Computed values

When W5Mo4 (No. 164) (on the lattice of Ta4W5) is calculated with GGA-PBEsol, the calculated band gap is 0.00 eV.
We ran HSE06 hybrid DFT on CuLi2SbS4 (No. 7) (-2% biaxial strain in the (001) plane) and found that its calculated smallest direct gap is 2.164 eV and its median energy of the optical transitions is 6.654 eV.
When palladium monotelluride (No. 225) (+1% biaxial strain in the (001) plane) is calculated with GGA-PBEsol, the density of states within about 0.2 eV of the Fermi level is 0.621 states/eV per atom, the mean Fermi velocity is 9.398 10⁵ m/s, the energy relative to the unstrained cell is 3.157 meV/atom and the mean in-plane stress, positive in tension is 2.379 GPa.
We ran GGA-PBEsol on GaNa3 (No. 123) and found that its density of states within about 0.2 eV of the Fermi level is 0.526 states/eV per atom and its mean Fermi velocity is 6.704 10⁵ m/s.
We ran r2SCAN meta-GGA on Nb5Ge3 (No. 140) and found that its lattice constant a is 6.686 Å, its lattice constant c is 12.03 Å, its density is 8.431 g/cm³, its mean distance to the nearest neighbour is 2.630 Å, its shortest distance from Ge to its first shell of neighbours is 2.540 Å and its longest distance from Ge to its first shell of neighbours is 3.007 Å. When Nb5Ge3 (I4/mcm) is measured, a = 10.14, c = 5.15 Å (W5Si3 type) and the density is 8.55 g/cm³ (W5Si3 type, X-ray density).
When xenon (No. 229) (+3.6% shear strain between [001] and [110]) is calculated with r2SCAN meta-GGA (remark: doubtful), the hole mass (harmonic mean over directions) is 2.067 m_e.
We ran PET-OMat-S (machine-learned potential) on Co7Al2Ru3 (No. 156) and found that its shear modulus (Hill average) is 105.6 GPa, its Young's modulus (Hill average) is 266.4 GPa, its elastic constant C11 is 328.5 GPa, its elastic constant C12 is 126.6 GPa, its elastic constant C13 is 102.5 GPa and its elastic constant C33 is 356.4 GPa.
We ran MS0 on Ni3Co4Ru (No. 47) (remark: doubtful: it includes the strain energy of another functional's geometry) and found that its formation energy is 0.00 eV/atom.
When CoNi3V4 (No. 123) is calculated with GGA-PBEsol, the density is 7.830 g/cm³, the mean distance to the nearest neighbour is 2.474 Å, the lattice constant a is 3.058 Å, the lattice constant c is 9.949 Å and the mean distance from the Ni site to its first shell of neighbours is 2.620 Å.
When AuCa2O2I (No. 166) (+1.5% biaxial strain in the (10-10) plane) is calculated with GGA-PBEsol, the onset of strong absorption (10 per μm) is 3.125 eV, the reflectance at 589 nm is 17.84 %, the refractive index at 589 nm is 2.462, the extinction coefficient at 589 nm is 0.000, the refractive index at 193 nm is 2.257 and the extinction coefficient at 193 nm is 1.542.
When NbMoS4 (R3m) (at 3 GPa) is calculated with r2SCAN+D3(BJ), the change in volume is -5.092 %.
We ran EAM (force field) on Ni7Co2MoW2 (No. 12) (-3% biaxial strain in the (010) plane) (remark: doubtful: it relaxed to a cell whose proportions differ from the given one's by over 8%) and found that its volume is 11.5 Å³/atom.
We ran r2SCAN meta-GGA on Co8Al (I4/mmm) (no spin) and found that its volume is 10.4 Å³/atom.
When AlZnBa2 (No. 44) is calculated with r2SCAN meta-GGA, the mean Fermi velocity is 3.871 10⁵ m/s.
We ran HSE06+D3(BJ) on Sn2NbSe6 (No. 12) (remark: doubtful: it includes the strain energy of another functional's geometry) and found that its formation energy is -0.53 eV/atom.
We ran HSE06 hybrid DFT on a two-dimensional (2D) nanosheet of bismuth tellurochloride (remark: doubtful) and found that its ionization energy is 6.39 eV.